Computed values

The (110) surface plane of Nb-Co-Al compound NbCo2Al (P4/mmm) (7.9-Å-thick slab) was studied in GGA-PBEsol, where its D(E) averaged from about 0.2 eV below to about 0.2 eV above E_F equals 1.109 states/eV per atom. The (001) surface plane of W-Mo compound WMo2 (I4/mmm) (18.8-Å-thick slab) was studied in GGA-PBE, where its D(E) averaged from about 0.2 eV below to about 0.2 eV above E_F equals 0.779 states/eV per atom. The (110) surface plane of W-Cu compound WCu (P4/mmm) (3.7-Å-thick slab) was studied in GGA-PBEsol, where its D(E) averaged from about 0.2 eV below to about 0.2 eV above E_F equals 0.586 states/eV per atom. FeTi2S4 (iron titanium sulfide) (C2/m) was studied in GGA-PBE, where its D(E) averaged from about 0.2 eV below to about 0.2 eV above E_F equals 0.549 states/eV per atom. Within RPBE, the (10-10) surface of CoCuSn2 (P-3m1) (6.9 Å film) is found to have a D(E) averaged from about 0.2 eV below to about 0.2 eV above E_F of 0.669 states/eV per atom. The (110) surface plane of Fe-Co-Cu compound Fe2CoCu (Pmmm) (8.3-Å-thick slab) was studied in GGA-PBE, where its D(E) averaged from about 0.2 eV below to about 0.2 eV above E_F equals 1.020 states/eV per atom, its spin polarization near the Fermi level equals -63.50 % and its largest on-site spin moment equals 2.727 Bohr magnetons. Within r2SCAN meta-GGA, a WGeSi(001) slab (Cmcm) (4.6-Å-thick slab) is found to have a D(E) averaged from about 0.2 eV below to about 0.2 eV above E_F of 0.770 states/eV per atom. a B2 AlRu(110) slab (4.2-Å-thick slab) was studied in GGA-PBE, where its D(E) averaged from about 0.2 eV below to about 0.2 eV above E_F equals 1.536 states/eV per atom.